Simulation summary

rhombohedral Al3 La2 Ru1 (space group R-3m, no. 166) was studied in DFT (PBE), where its mass density equals 6.068 g/cm3, its ⟨dNN⟩ equals 2.960 Å, its lattice constant a equals 5.642 Å, its cell length c equals 13.69 Å, its average distance between Ru and its 6 nearest neighbours equals 2.804 Å and its average distance between Al and its 6 nearest neighbours equals 2.815 Å.